Simulation summary

Q: What does DFT (LDA) give for gadolinium-doped wurtzite GaN (33.3% of cation sites) (cell and ions relaxed to zero stress, single Ga32Gd16N48 SQS cell) (remark: not checked against measurements)?
A: The electromechanical coupling kt² is 8.6 %.

Task: estimate the DFT-PBEsol result for wurtzite GaN co-doped with Mg (25% of cation sites) and Ti (25% of cation sites) (cell and ions relaxed to zero stress, single Ga24Mg12Ti12N48 SQS cell) (remark: not checked against measurements).
Answer: electromechanical coupling kt² 6.2 %

Task: estimate the DFT (LDA) result for scandium-doped wurtzite GaN (25% of cation sites) (film orientation (0001), 0% biaxial strain, Ga36Sc12N48 simulation cell, one quasi-random structure) (remark: not checked against measurements).
Answer: electromechanical coupling kt² 7.6 %

Task: estimate the DFT (LDA) result for yttrium-doped wurtzite AlN (8.33% of cation sites) (film orientation (0001), -3% biaxial strain, Al44Y4N48 simulation cell, one quasi-random structure) (remark: the same calculation in r2SCAN+rVV10 missed its lab check).
Answer: electromechanical coupling kt² 4.3 %

Task: estimate the r2SCAN+rVV10 result for wurtzite AlN co-doped with Be (8.33% of cation sites) and Ti (8.33% of cation sites) (cell and ions relaxed to zero stress, single Al40Be4Ti4N48 SQS cell) (remark: this method missed its lab check).
Answer: electromechanical coupling kt² 8.4 %

Task: estimate the DFT (LDA) result for wurtzite AlN with Zn on 4.17% of the cation sites and Ta on 2.08% of the cation sites (stress-free, one quasi-random Al45Zn2TaN48 cell) (remark: the same calculation in r2SCAN+rVV10 missed its lab check).
Answer: electromechanical coupling kt² 8.4 %

Task: estimate the DFT-PBEsol result for w-ZnO ((0001) growth plane, 0% biaxial strain) (remark: not checked against measurements).
Answer: electromechanical coupling kt² 6.9 %

Task: estimate the DFT-r2SCAN result for the wurtzite polymorph of ZnO with S substituting for 2.08 of every 100 anions (supercell of Zn48O47S, σij = 0 for all components) (remark: not checked against measurements).
Answer: electromechanical coupling kt² 7.5 %

Task: estimate the DFT (LDA) result for wurtzite AlN:Zr with 6.25% cation-site substitution and 2.08% of cation sites vacant for charge compensation (film orientation (0001), -1% biaxial strain, Al44Zr3N48 simulation cell, one quasi-random structure) (remark: the same calculation in r2SCAN+rVV10 missed its lab check).
Answer: electromechanical coupling kt² 11.4 %

Q: What does r2SCAN+rVV10 give for gallium-doped wurtzite Al0.75Sc0.25N (8.33% of cation sites) (film orientation (0001), +2% biaxial strain, Al32Sc12Ga4N48 simulation cell, one quasi-random structure) (remark: this method missed its lab check)?
A: The electromechanical coupling kt² is 23.3 %.

Q: What does r2SCAN+rVV10 give for gadolinium-doped wurtzite GaN (16.7% of cation sites) (film orientation (0001), -1% biaxial strain, Ga40Gd8N48 simulation cell, one quasi-random structure) (remark: not checked against measurements)?
A: The electromechanical coupling kt² is 2.8 %.

Q: What does DFT (LDA) give for wurtzite GaN co-doped with Be (8.33% of cation sites) and Ti (8.33% of cation sites) (cell and ions relaxed to zero stress, single Ga40Be4Ti4N48 SQS cell) (remark: not checked against measurements)?
A: The electromechanical coupling kt² is 1.7 %.

Q: What does DFT-r2SCAN give for beryllium-doped wurtzite ZnO (8.33% of cation sites) (film orientation (0001), +1% biaxial strain, Zn44Be4O48 simulation cell, one quasi-random structure) (remark: not checked against measurements)?
A: The electromechanical coupling kt² is 9.1 %.

Q: What does DFT-r2SCAN give for wurtzite GaN co-doped with Be (16.7% of cation sites) and Zr (16.7% of cation sites) (cell and ions relaxed to zero stress, single Ga32Be8Zr8N48 SQS cell) (remark: not checked against measurements)?
A: The electromechanical coupling kt² is 8.0 %.

Q: What does DFT (LDA) give for wurtzite AlN co-doped with Mg (8.33% of cation sites) and Hf (8.33% of cation sites) (film orientation (0001), 0% biaxial strain, Al40Mg4Hf4N48 simulation cell, one quasi-random structure) (remark: the same calculation in r2SCAN+rVV10 missed its lab check)?
A: The electromechanical coupling kt² is 12.9 %.

Q: What does r2SCAN+rVV10 give for indium-doped wurtzite Al0.75Sc0.25N (12.5% of cation sites) (cell and ions relaxed to zero stress, single Al30Sc12In6N48 SQS cell) (remark: this method missed its lab check)?
A: The electromechanical coupling kt² is 13.5 %.

Task: estimate the DFT-PBEsol result for wurtzite GaN co-doped with Mg (33.3% of cation sites) and Ta (16.7% of cation sites) (cell and ions relaxed to zero stress, single Ga24Mg16Ta8N48 SQS cell) (remark: not checked against measurements).
Answer: electromechanical coupling kt² 12.4 %

Task: estimate the DFT (LDA) result for wurtzite GaN co-doped with Li (8.33% of cation sites) and Hf (16.7% of cation sites) (cell and ions relaxed to zero stress, single Ga36Hf8Li4N48 SQS cell) (remark: not checked against measurements).
Answer: electromechanical coupling kt² 9.0 %

Q: What does DFT-r2SCAN give for zinc-doped wurtzite BeO (50% of cation sites) (cell and ions relaxed to zero stress, single Be24Zn24O48 SQS cell) (remark: not checked against measurements)?
A: The electromechanical coupling kt² is 4.5 %.

Task: estimate the DFT-r2SCAN result for wurtzite AlN with As on 8.33% of the anion sites (stress-free, Al48N44As4 cell) (remark: the same calculation in r2SCAN+rVV10 missed its lab check).
Answer: electromechanical coupling kt² 5.0 %

Q: What does DFT-PBEsol give for wurtzite GaN co-doped with Sr (12.5% of cation sites) and Ge (12.5% of cation sites) (cell and ions relaxed to zero stress, single Ga36Sr6Ge6N48 SQS cell) (remark: not checked against measurements; the gap is narrow, which makes responses unsure)?
A: The electromechanical coupling kt² is 1.6 %.

Task: estimate the DFT-PBEsol result for wurtzite Al0.75Sc0.25N with Y on 8.33% of the cation sites ((0001) film at +3% biaxial strain, one quasi-random Al32Sc12Y4N48 cell) (remark: the same calculation in r2SCAN+rVV10 missed its lab check).
Answer: electromechanical coupling kt² 37.1 %

Task: estimate the DFT-r2SCAN result for boron-doped wurtzite GaN (4.17% of cation sites) (film orientation (0001), +1% biaxial strain, Ga46B2N48 simulation cell, one quasi-random structure) (remark: not checked against measurements).
Answer: electromechanical coupling kt² 1.7 %

Q: What does DFT-HSE06 give for lanthanum-doped wurtzite Al0.75Sc0.25N (2.08% of cation sites) (cell and ions relaxed to zero stress, single Al35Sc12LaN48 SQS cell) (remark: the same calculation in r2SCAN+rVV10 missed its lab check)?
A: The electromechanical coupling kt² is 15.4 %.